ωB97M-V with measured sublimation enthalpies run on reaction Ru(acac)3(g) + 9/2 N2H4(g) → Ru(s) + 9 HCN(g) + 6 CO(g) + 15 H2(g), acac: acetylacetonate (remark: this method missed its lab check) finished: reaction enthalpy at 298 K = 13.46 eV
ωB97M-V with measured sublimation enthalpies run on reaction Mo(CH2CHCH2)Cp(CO)2(g) + 3 CH3CH2OH(g) → Mo(s) + 8/3 CH3CHCH2(g) + 3 CH3CHO(g) + 2 CO(g) (remark: this method missed its lab check) finished: reaction enthalpy at 298 K = 1.40 eV
ωB97M-V with measured sublimation enthalpies run on reaction Rh(cod)Cp(g) + 13/4 chd(g) → Rh(s) + 65/12 C6H6(g) + 21/4 H2(g), chd: 1,3-cyclohexadiene, cod: 1,5-cyclooctadiene (remark: this method missed its lab check) finished: reaction enthalpy at 298 K = -1.48 eV